Computed values

r2SCAN shifted to the HSE06 gap with spin–orbit coupling run on trigonal Cs2KI3 in P-3m1 finished: long-wavelength refractive index = 1.71, high-frequency dielectric constant = 2.93, index of refraction at 589 nm = 1.75, optical birefringence (λ → ∞) = 0.006, refractive-index anisotropy at 589 nm = 0.006, Abbe number = 26
r2SCAN shifted to the HSE06 gap run on Aurivillius-phase SrBi2Nb2O9 in Cmc2_1 finished: long-wavelength refractive index = 2.26, high-frequency dielectric constant = 5.12, index of refraction at 589 nm = 2.34, optical birefringence (λ → ∞) = 0.018, refractive-index anisotropy at 589 nm = 0.020, Abbe number = 22
r2SCAN shifted to the HSE06 gap run on monoclinic RbAcTiO4 in P2_1/m finished: long-wavelength refractive index = 1.72, high-frequency dielectric constant = 2.95, index of refraction at 589 nm = 1.75, optical birefringence (λ → ∞) = 0.082, refractive-index anisotropy at 589 nm = 0.089, Abbe number = 37
r2SCAN+U shifted to the HSE06 gap run on rhombohedral Tl2CaCoF6 in R-3m finished: long-wavelength refractive index = 1.76, high-frequency dielectric constant = 3.09, index of refraction at 589 nm = 1.79, Abbe number = 35, photon energy at which the direct absorption coefficient reaches 1 μm⁻¹ = 5.44 eV, calculated offset of the absorption onset above the band gap = 1.22 eV
r2SCAN shifted to the HSE06 gap with spin–orbit coupling run on tetragonal PbSe in I4/mmm finished: long-wavelength refractive index = 3.90, high-frequency dielectric constant = 15.2, index of refraction at 589 nm = 4.83, optical birefringence (λ → ∞) = 0.931, refractive-index anisotropy at 589 nm = 1.584, photon energy at which the direct absorption coefficient reaches 1 μm⁻¹ = 1.16 eV [measured: PbSe (Fm-3m): refractive index = 4.59 (at 3000 nm, 298 K, reflection coefficient), electronic permittivity = 22.9 (298 K)]
r2SCAN+rVV10 shifted to the HSE06 gap run on K2BaCaCl6 in P21/c finished: long-wavelength refractive index = 1.62, high-frequency dielectric constant = 2.62, index of refraction at 589 nm = 1.64, optical birefringence (λ → ∞) = 0.007, refractive-index anisotropy at 589 nm = 0.007, Abbe number = 46
r2SCAN+rVV10 shifted to the HSE06 gap run on monoclinic Tl5USe5 in C2/m finished: long-wavelength refractive index = 3.08, high-frequency dielectric constant = 9.49, index of refraction at 589 nm = 3.55, optical birefringence (λ → ∞) = 0.197, refractive-index anisotropy at 589 nm = 0.533, photon energy at which the direct absorption coefficient reaches 1 μm⁻¹ = 1.63 eV
r2SCAN shifted to the HSE06 gap run on orthorhombic CaTaO2N in Pmc2_1 finished: long-wavelength refractive index = 2.40, high-frequency dielectric constant = 5.75, index of refraction at 589 nm = 2.54, optical birefringence (λ → ∞) = 0.376, refractive-index anisotropy at 589 nm = 0.530, photon energy at which the direct absorption coefficient reaches 1 μm⁻¹ = 2.95 eV